Relaxed structures from a DFT study of the recoil ejection of In from the surface of initially bare amorphous InGaZnO4, then modified (O replaced by 2 F: 7.7 per nm²)

They can include metastable forms, forms that only their symmetry keeps from distorting, and reference structures, such as a clean host or a free molecule. Many lattices were held, and may come from another functional. Learned potentials proposed many of the starting structures, and made any amorphous part.

A slab (18 F, 12 Ga, 6 H, 12 In, 42 O and 12 Zn atoms), relaxed in r2SCAN with the first 49 atoms held:
102
Lattice="10.829 0 0 0.3179 10.7511 0 0 0 25.3" pbc="T T F"
H 6.159 1.301 2.038
H 9.985 6.903 2
O 6.706 1.677 2.732
H 1.831 8.44 2.737
O 10.09 6.826 2.95
O 8.868 9.608 3.05
H 6.772 5.285 3.134
O 2.513 8.651 3.381
H 3.297 10.146 3.561
Zn 3.717 7.121 3.902
Zn 6.086 3.032 4.03
O 6.423 4.947 3.963
O 2.601 5.678 4.016
In 7.698 0.346 4.124
Zn 0.766 6.134 4.088
Ga 9.493 8.29 4.071
O 3.888 10.652 4.162
O 5.386 7.717 4.442
O 4.489 2.702 5.114
O 0.259 7.92 5.051
O 1.716 3.176 5.243
Zn 1.709 9.127 5.236
Ga 4.83 9.322 5.173
O 7.258 2.042 5.269
In 2.622 1.39 5.402
H 9.552 5.044 5.396
O 10.501 5.272 5.447
O 6.345 10.305 5.376
O 8.415 7.617 5.45
In 3.377 4.463 5.578
In 6.727 6.307 5.645
O 9.246 10.389 5.787
O 0.994 0.127 5.881
O 3.435 8.629 6.243
In 5.629 1.426 6.6
O 8.09 4.944 6.619
O 4.987 5.459 6.582
Ga 10.218 0.599 6.681
O 9.913 2.411 6.734
Zn 8.079 2.971 6.749
In 10.23 7.105 6.838
In 7.68 9.351 6.783
In 0.573 3.853 6.89
O 3.678 0.929 7.12
O 2.184 5.177 7.183
Zn 4.381 7.154 7.381
O 6.287 7.765 7.385
O 6.467 2.804 7.964
Zn 2.419 8.977 7.968
O 6.605 0.145 8.027
O 0.676 8.154 8.096
Zn 5.821 4.598 8.203
O 10.443 5.457 8.191
O 1.249 2.38 8.345
O 8.822 8.255 8.331
O 10.063 0.092 8.41
Ga 8.702 4.95 8.517
Ga 2.636 1.209 8.615
O 3.267 7.365 8.98
In 1.726 5.959 9.092
O 7.181 5.729 9.182
Ga 7.15 7.599 9.176
Ga 10.307 9.153 9.197
O 2.531 10.351 9.29
In 10.315 1.913 9.447
O 8.898 3.442 9.582
In 6.605 1.418 9.67
F 4.549 4.677 9.668
F 5.573 8.472 9.709
F 3.622 2.109 9.905
F 8.534 0.879 10.374
O 1.51 4.511 10.594
F 0.404 6.865 10.565
Zn 4.006 7.935 10.822
O 6.453 3.043 10.914
O 7.773 7.911 10.936
O 10.685 9.565 10.902
F 6.369 10.674 11.017
Zn 1.801 10.491 11.137
O 0.468 1.498 11.192
Ga 8.146 3.764 11.439
Ga 5.365 4.551 11.413
In 2.166 2.756 11.603
F 4.497 6.216 11.651
F 2.387 8.655 11.669
O 9.403 5.182 11.754
Ga 0.4 5.282 11.895
Ga 6.892 9.16 12.05
Zn 9.642 0.412 12.146
F 2.801 0.887 12.202
O 6.96 5.109 12.216
F 3.985 3.641 12.281
Ga 8.133 6.573 12.251
F 5.079 8.909 12.25
F 8.891 2.38 12.439
Zn 0.368 8.345 12.37
F 8.224 10.222 12.78
F 0.952 3.827 13.017
F 1.137 6.571 12.987
F 9.564 7.467 13.074
F 0.393 10.139 13.284
F 7.086 7.757 13.379
